Calculated properties

| crystal | symmetry | case | method | remark | result |
|---|---|---|---|---|---|
| gas-phase insertion pathway from MoO2Br2 + SiH2 to MoO2(SiH2Br)Br | - | - | transition-state theory with Eckart tunneling on ωB97M-V//ωB97X-D3(BJ) | this method missed its lab check on rates; in ωB97M-V at 300 °C it's limited by collisions, so only an upper bound; overstated, as the saddle lies below the reactants; may be far slower at low pressure | log₁₀ of the rate coefficient in cm³ molecule⁻¹ s⁻¹ at 100 °C in the high-pressure limit -9.4; log₁₀ of the rate coefficient in cm³ molecule⁻¹ s⁻¹ at 200 °C in the high-pressure limit -9.3; log₁₀ of the rate coefficient in cm³ molecule⁻¹ s⁻¹ at 300 °C in the high-pressure limit -9.3; log₁₀ of the rate coefficient in cm³ molecule⁻¹ s⁻¹ at 400 °C in the high-pressure limit -9.2 |
| gas-phase dissociative ionization e⁻ + InH2(OEt) → InH2 + OEt⁺ (rearranged) + 2 e⁻ | - | - | CCSD(T)//ωB97X-D3(BJ) | not checked against measurements | thermochemical reaction threshold ΔE(0 K) 9.75 eV |
| reaction Al(Me-amd)(CH3)2* → Al(CH3)2* + Me-amd* on Al-terminated θ-CuAl2(001) | - | Me-amd: N,N'-dimethylacetamidinate | RPBE//rev-vdW-DF2 | this method puts whole depositions too far uphill | reaction energy with each species adsorbed separately -0.18 eV |
| the gas-phase dissociation AlMe(SMe)⁻ → Al(SMe)⁻ + CH3 | - | - | ωB97M-V//ωB97X-D3(BJ) | not checked against measurements | dissociation energy (T = 0 K) 2.87 eV |
| silanol-terminated SiO2(101) in the α-cristobalite structure, α_OH = 4.9 OH/nm² (single silanols only) | - | reaction O-GaMe2* → O-Ga(CH2)* + CH4 (hydrogen transfer between ligands; following O-H* + GaMe3 → O-GaMe2* + CH4; the grafted Ga is bonded to one O and one OH of the surface), lateral cell area of 1.63 nm² | RPBE//r²SCAN+rVV10 | not checked against measurements; a lower path may exist; other bonds change too | ΔE‡_rev (adsorbed products) 4.06 eV |
| aqueous cleavage of the Ge-H bond of GeH(GeH3)2-H (a cluster model of germanium) by water (helped by ethylenediamine) | - | plus 3 explicit H2O, etchant conc. 1 M, proceeding associatively | PBE0-D3(BJ)/SMD//B3LYP-D4 | this method missed its lab check; no saddle was found, so a constrained structure stands in for it | Gibbs free energy of TS2 (Ge–H bond cleavage) relative to the separated reactants at 25 °C 147.4 kJ/mol |
| Al(N(CH3)2)(CH3)2 adsorbed on Mo(110) | - | - | detailed balance with unit sticking on optB88-vdW//rev-vdW-DF2 | the same calculation in rev-vdW-DF2 missed its lab check on binding energies; some starts fell apart, so it may be short-lived | log10 of the desorption rate constant in s⁻¹ at 200 °C -6.4; log10 of the desorption rate constant in s⁻¹ at 300 °C -2.0; log10 of the desorption rate constant in s⁻¹ at 400 °C 1.1 |
| Ru | P63/mmc | cleavage through a sheet of interstitial H in the (0001) plane, 3.95 H per nm² or 1 per 4 primitive cells of the plane, neutral cell, cut between atomic planes 2.13 Å apart | DFT (r2SCAN) | - | tensile stress across the cleavage plane when rigidly opened by 0.25 Å 30.2 GPa; tensile stress across the cleavage plane when rigidly opened by 0.45 Å 36.1 GPa; tensile stress across the cleavage plane when rigidly opened by 0.52 Å 36.4 GPa; tensile stress across the cleavage plane when rigidly opened by 0.65 Å 35.6 GPa; tensile stress across the cleavage plane when rigidly opened by 0.9 Å 31.2 GPa; tensile stress across the cleavage plane when rigidly opened by 1.4 Å 19.0 GPa |
| neutral Al atom interacting with a neutral Ca atom in vacuum | - | zero of energy at infinitely separated atoms, lowest electronic state obtained | scalar-relativistic CCSD(T) | not checked against measurements | interaction potential at an internuclear distance of 1.1 Å 54.77 eV; interaction potential at an internuclear distance of 1.2 Å 37.13 eV; interaction potential at an internuclear distance of 1.3 Å 25.55 eV; interaction potential at an internuclear distance of 1.4 Å 18.10 eV; interaction potential at an internuclear distance of 1.5 Å 13.22 eV; interaction potential at an internuclear distance of 1.6 Å 9.910 eV |
| bare TiN(100) | - | methoxo(methyl)bis(methylcyclopentadienyl)hafnium adsorbed, 1.16 nm² cell | transition-state theory on r²SCAN+rVV10 | not checked against measurements | Arrhenius activation energy of molecular desorption at 250 °C 1.32 eV; log10(ν_des / s⁻¹) for desorption of the intact molecule at 250 °C 20.5; 150 °C rate constant for desorption as the intact molecule, as log10(k/s⁻¹) 4.7; 250 °C rate constant for desorption as the intact molecule, as log10(k/s⁻¹) 7.7; 350 °C rate constant for desorption as the intact molecule, as log10(k/s⁻¹) 9.8; 450 °C rate constant for desorption as the intact molecule, as log10(k/s⁻¹) 11.2 |
| transition structure for RhHCl2(PF3) formation from RhCl(PF3) and HCl by gas-phase oxidative addition | - | triplet pathway | ωB97X-D3(BJ) | - | breaking Cl–H bond length 1.75 angstrom; breaking-bond Cl-H MBO 0.30; distance between the Rh and Cl atoms of the bond being made 2.33 angstrom; MBO(Rh···Cl) for the bond being formed 0.76; distance between the Rh and H atoms of the bond being made 1.56 angstrom; MBO(Rh···H) for the bond being formed 0.65 |
| monoclinic indium gallium zinc oxide (InGaZnO4) | P2/m, #10 | V_Ga-H_i pair, Ga and Zn ordered in rows, charge -2, Cs symmetry, local vibrational mode: the highest of 3, mainly a stretch of O-H | DFT (r2SCAN) | the neighbours' giving way would lower it by roughly 2% | single-mode anharmonic fundamental ν_01 3201 cm⁻¹; anharmonic first-overtone frequency 6167 cm⁻¹; anharmonic v = 0 → 1 transition wavenumber on deuteration (H → D) 2377 cm⁻¹; frequency ratio r = ω_H/ω_D including anharmonicity 1.347; percentage change in wavenumber from harmonic to anharmonic -6.3 % |
| one W atom on free-standing pristine monolayer 1H-WSe2, at 2% biaxial tension | - | - | rev-vdW-DF2 on r²SCAN+rVV10 geometries | the same calculation in r2SCAN+rVV10 missed its lab check; the top is a crossing of two electronic states | energy of the transition state for crossing the sheet, with the free atom as zero -1.31 eV |
| the gas-phase dissociative electron attachment e⁻ + Zn(OMe)2 → Zn(OMe)⁻ + OCH3 | - | - | CCSD(T)//ωB97X-D3(BJ) | not checked against measurements | thermochemical reaction threshold ΔE(0 K) 2.02 eV |
| oxidation of the Si–Si bond in the silicon cluster model SiH(SiH3)(OH)–SiH3 by aqueous peracetic acid | - | 1 M etchant, +3 explicit H2O, multi-step oxidation | r²SCAN-D4/SMD//B3LYP-D4 | this method missed its lab check; the change with temperature is unreliable | log10 of the Eyring rate constant per bond (s⁻¹) at 80 °C and 1 M etchant 2.3 |
| freestanding (211)-oriented antipolar Pbca ZrO2 thin film with a thickness of 5 cation layers | - | bare slab, lateral cell dimensions optimized, areas based on the original cut, indices in the 10.1 × 5.3 × 5.1 Å basis | one-shot HSE06 on r²SCAN+rVV10 orbitals and geometries | this method missed its lab check; the k-mesh can miss a band edge | E_vac − E_VBM(bulk) averaged over both surfaces 8.18 eV |
| gas-phase reaction Al(CH3CH(CH2)CH3)2Br → Al(CH3CH(CH2)CH3)(CH3)Br + CH3CHCH2 | - | - | r²SCAN+rVV10//PBE0-D3(BJ) | not checked against measurements | molar enthalpy of reaction at 298 K 82.1 kJ/mol |
| polar orthorhombic HfO2 (space group Pca2_1) with 3.12% of the cations replaced by Sc and 1.56% of the anions replaced by F | - | zero external stress, one Hf31ScO63F SQS supercell, one domain, index 1 for the long axis and 3 for the polar axis, pointing along P relative to fluorite | DFT (LDA) | not checked against measurements | 33 component of the piezoelectric stress tensor e -1.41 C m⁻²; 31 component of the piezoelectric stress tensor e -1.25 C m⁻²; 32 component of the piezoelectric stress tensor e -1.34 C m⁻²; 15 component of the piezoelectric stress tensor e -0.17 C m⁻²; 24 component of the piezoelectric stress tensor e 0.68 C m⁻² |
| non-crystalline Ru80Al20 | - | quenched from the melt | r²SCAN on PBEsol geometries | one sample is partly crystalline; a learned potential made the glass | N(E_F) 0.84 states/(eV atom) |
| W(110) with adsorbed NO | - | - | r²SCAN+rVV10//rev-vdW-DF2 | the same calculation in rev-vdW-DF2 missed its lab check; some starts fell apart, so it may be short-lived | ΔE_ads (negative for stable adsorption) -3.95 eV; formation energy E_f with respect to gaseous NH3, H2O and H2 0.51 eV |
| gas-phase reaction BiH2(NMe2) → BiH2 + NMe2 | - | - | a collision-limit estimate on ωB97M-V//PBE0-D3(BJ) | not checked against measurements | log10(k∞,max/s⁻¹) at 200 °C 0.9; log10(k∞,max/s⁻¹) at 300 °C 3.9; log10(k∞,max/s⁻¹) at 400 °C 5.9 |
| amorphous HfO2 with 6.7 F per nm² | - | reaction aniline → NHPh* + H* (by N-H scission), 1.19 nm² cell, gas at 10 Pa | transition-state theory on HSE06-D3(BJ)//r²SCAN+rVV10 | r2SCAN+rVV10 missed its lab check on sticking probabilities; one patch of a glass that a learned potential made; the slab has a lower form; with estimated vibrations | common logarithm of the rate coefficient for the reverse process (per second) at 250 °C 12.1 |
| one Se atom on unsupported defective graphene (single C vacancy) | - | - | HSE06-D3(BJ) on r²SCAN+rVV10 geometries | barely checked against measurements | binding energy E_b at the lowest-energy site (with respect to the isolated atom, positive for binding) 6.03 eV |
| surface reaction SiH2I_ads → SiH2_ads + I_ads on NiSi(111), Ni/Si termination | - | - | optB88-vdW//rev-vdW-DF2 | the same calculation in rev-vdW-DF2 missed its lab check | barrier height from the adsorbed reactant to the transition state 0.26 eV |